Simulation summary

## Nb₆O₁₆Sr in Cm, No. 8
r²SCAN results
bulk modulus: 150 GPa

## GeHf₃N in Cmcm, No. 63, (130) facet
r²SCAN results
work function: 3.90 eV

## Al₄HgO₇ in C2/c, No. 15
r²SCAN results
shear modulus: 37 GPa
Young's modulus: 101 GPa

## O₈Si₂V₃ in Cmce, No. 64
HSE06 results
magnetic moment: 0.00 μB per atom

## titania in Pbcn, No. 60
r²SCAN results
density: 4.27 g/cm³
energy above competing phases: 16 meV/atom
cohesive energy: 6.77 eV/atom
measured: TiO2 (phase not stated): density = 4.26 g/cm³ (theoretical density), cohesive energy = 1913 kJ/mol (atomisation enthalpy at 298 K)

## NaCd26Se26At in F-43m
HSEsol results
calculated band gap: 1.42 eV

## trirutile-type Al₂O₆Te
r²SCAN results
electronic permittivity behind the polarons: 3.54
static permittivity behind the polarons: 9.7
mean energy of the longitudinal polar phonons: 94 meV

## In8Ga3AlAs12 in I-4, temperature: 300, bands: hse06, carriers: electrons, doping: 19
perturbation theory (r2SCAN) results
electronic permittivity, as AMSET was given it: 12.3

## MoSiO5 in P4/n
r2SCAN+U+rVV10 results
volume: 11.9 Å³ per atom

## Pd2AuAl in P4/nmm
r²SCAN results
shear modulus: 45 GPa
Young's modulus: 123 GPa

## O₁₅Ti₈ in Cmm2, No. 35
r²SCAN results
bulk modulus: 162 GPa

## HfMg₂O₆Zr in R3, No. 146, point defect F_{O}
the study of a defect in HSE06 (with r2SCAN's lattice and size correction) results
dopant donor level below the conduction-band bottom, by HSE06: 0.76 eV
defect's acceptor level by HSE06, above the valence-band top: 6.39 eV
defect's deepest level by HSE06, from the nearer band edge: 0.76 eV

## Lu₂NbO₈Pa in I4̄, No. 82
HSE06 results
calculated band gap: 5.09 eV

## Fe₃Te₄ in I4̄2m, No. 121, (112) facet
r²SCAN results
remark: may be polar
surface energy: 0.19 J/m²

## Al₃GaO₆ in Cm, No. 8
r²SCAN results
shear modulus: 103 GPa
Young's modulus: 264 GPa

## Mn2Pd in Immm
r²SCAN results
energy above competing phases: 11 meV/atom
states at Fermi level: 0.59 per eV per atom